Calculated properties

PBEsol predicts that BeAg₂TiS₄ [I-42m, tetragonal] has a formation enthalpy of -0.70 eV atom⁻¹. MACE-MPA-0+D3(BJ) (machine-learned potential) predicts that TiSn₂S₅Se [P3m1, trigonal] has a cell volume per atom of 21.7 Å³ per atom. r²SCAN gives Nb₃Cu [Cmmm, orthorhombic] a crystal density of 8.624 g/cm^3, a ⟨dNN⟩ of 2.707 Å, a lattice parameter a of 3.435 Å, a b-axis length of 4.277 Å, a cell length c of 8.973 Å and a mean distance between the copper site and the 14 closest atoms of 2.896 Å. r²SCAN gives Sc₂InAl₂N₅ [C2/m, monoclinic] (+1% (001) biaxial strain) a longest center-to-vertex distance in the N coordination polyhedron of 2.363 Å and an ε⊥ (normal to the (001) plane) of -0.635 %.